Computed values

## otherwise chlorine-terminated Si(001) 2x1 surface, reaction GeH3C4H9(g) → GeH2C4H9* + H* (dissociative adsorption) at the two atoms of one dimer (bare Si and bare Si), 2.36 nm² cell
transition-state theory on rev-vdW-DF2//r2SCAN+rVV10 results
remark: r2SCAN+rVV10 missed its lab check on barriers
log10 k (s⁻¹) for barrier crossing from the adsorbed state, 400 °C: 10.9
log10 k (s⁻¹) for barrier crossing from the adsorbed state, 600 °C: 11.3
log10 k (s⁻¹) for barrier crossing from the adsorbed state, 800 °C: 11.6
log10 k (s⁻¹) for barrier crossing from the adsorbed state, 1000 °C: 11.9